Calculated properties

Calculations on Cl/Rh(100) with 10.5 Cl atoms nm⁻² adsorbed on the originally clean surface (surface area of 1.15 nm² per cell) with r2SCAN+rVV10 (remark: from a provisional projection; its electronic state is in doubt; r2SCAN+rVV10's magnetism here may be an artefact) yield a ⟨ICOHP⟩ of Cl–Rh bonds, added Cl bound to 2 Rh of -2.13 eV and an avg. Cl-Rh bond order from ICOBI, added Cl on 2 Rh of 0.31.